DFT results

formula & case & method & remark & areal density of contacts from the film's O to the electrode's W [per nm²] & shortest length of contacts from the film's O to the electrode's W [Å] & mean length of contacts from the film's O to the electrode's W [Å] & areal density of contacts from the film's Zr to the electrode's W [per nm²] & shortest length of contacts from the film's Zr to the electrode's W [Å] & mean length of contacts from the film's Zr to the electrode's W [Å] \\
\hline
polar Pca2_1 Hf0.5Zr0.5O2(001) slab between the (110) faces of two tungsten electrodes shorted together & 8 cation planes thick, ordered alloy, bcc W strained to fit the film, abrupt single-domain model, polarization counted from cubic fluorite, with 1 O added for each outermost cation at its top interface, polarized toward the top interface, at the interface that the polarization points toward & r2SCAN+rVV10 & not checked against measurements & 29.0 & 2.03 & 2.17 & 16.4 & 2.97 & 3.45 \\